Calculated properties

SiC (#186) (6H polytype, in tension along [0001], other stresses relaxed) was studied in r2SCAN, where its distance between the Si-C neighbours that the load stretches most (at 0% tensile strain) equals 1.893 Å, its distance between the Si-C neighbours that the load stretches most (at 1% tensile strain) equals 1.908 Å, its distance between the Si-C neighbours that the load stretches most (at 2.5% tensile strain) equals 1.931 Å, its distance between the Si-C neighbours that the load stretches most (at 5% tensile strain) equals 1.976 Å, its distance between the Si-C neighbours that the load stretches most (at 7.5% tensile strain) equals 2.025 Å and its distance between the Si-C neighbours that the load stretches most (at 10% tensile strain) equals 2.083 Å.